Computed values

Ni2MnFe (P-6m2), m/n superlattice, m = 2, n = 2 | DFT (PBEsol) | ρ_calc 9.050 g/cm^3 | mean NN distance 2.440 Å | lattice parameter a 2.453 Å | c-axis lattice parameter 16.07 Å | avg. distance from Fe to its 12 NNs 2.466 Å | avg. distance from Mn to its 12 NNs 2.445 Å
BiSbSe3, 2D slab, two monolayers in the same orientation, selenium above antimony | r2SCAN+D3(BJ) (remark: doubtful) | electron affinity 4.86 eV
Co4Mn2TiSb (P4/nmm), m/n superlattice, m = 2, n = 2 | DFT (PBE) | ΔE_f -0.20 eV/atom
BiSbS3, sheet | PBE+D3(BJ) (remark: doubtful) | electron affinity 5.23 eV
Al2Ga2P3N (Amm2), m/n superlattice, m = 1, n = 1 | PET-OMAD-S (machine-learned potential) | volume per atom 17.6 Å³/atom
HfSeTe (C2/m) | r2SCAN+D3(BJ)-ATM | N(E) within ~0.4 eV of E_F 0.123 states/eV per atom
HfTiBC (Pmc2_1), m/n superlattice, m = 1, n = 1 | DFT (PBE) | volume per atom 11.3 Å³/atom
SiGe (Pmma), 4 + 4 superlattice | GFN1-xTB (tight binding) | VRH shear modulus G 40.18 GPa | E_VRH 103.1 GPa
Fe2NiPtB4 (Pm), m/n superlattice, m = 2, n = 2 | PET-OMat-S (machine-learned potential) | ΔE_f -0.18 eV/atom
AgPt (P3m1), m/n superlattice, m = 2, n = 2 | DFT (PBEsol) | N(E) within ~0.4 eV of E_F 0.732 states/eV per atom
tungsten disulfide (WS2), 2D slab, two monolayers stacked with a 180° twist, sulfur above sulfur | r2SCAN+rVV10 | valence band maximum below the vacuum level 5.68 eV
InBiPBr, 2D slab, two monolayers in the same orientation, bismuth above bromine | PBE+D3(BJ) (remark: doubtful) | N(E) within ~0.2 eV of E_F 0.214 states/eV per atom
Al2LaSbO6 (P4/mmm), m/n superlattice, m = 1, n = 1 | DFT (r2SCAN) | ΔE_f -2.80 eV/atom
BiSbSeTe2, 2D slab, bilayer, 0° twist, Te atop Te | MACE-MPA-0+D3(BJ) (machine-learned potential) | adhesion energy between the two layers 0.261 J/m²
Cu4O2SeS (P2), 1 + 1 superlattice | DFT (PBEsol) | ρ_calc 5.809 g/cm^3 | mean NN distance 2.039 Å | lattice parameter a 4.464 Å | length of lattice vector b 4.456 Å | c-axis lattice parameter 5.712 Å | lattice parameter β (conventional cell) 91.55 °
CrNiAs (Pmm2) | PET-OMat-S (machine-learned potential) | bulk modulus 96 GPa